Calculated properties

Within PET-OMAD-S (machine-learned potential), rhombohedral ordered Ga₀.₅Al₁.₅O₃ (R3, rhombohedral) (+1% strain applied along the [11-20] axis) is found to have a volume of 8.9 Å³/atom.
rhombohedral ordered Mg₀.₅Cd₀.₅Te (R3m, rhombohedral) was studied in GLLB-SC, where its electron effective mass equals 0.14 m_e.
Within PBE, TiNbMn4 (P-3m1) is found to have a magnetic moment of 0.00 μB/atom.
Within rigid-ion Morse (force field), rhombohedral ordered Mg₀.₇₅Zn₀.₂₅O (R-3m, rhombohedral) is found to have a shear modulus (Hill average) of 103.6 GPa, a Young's modulus (Hill average) of 259.2 GPa and an energy relative to the Pm-3m structure of -1.58 meV/atom.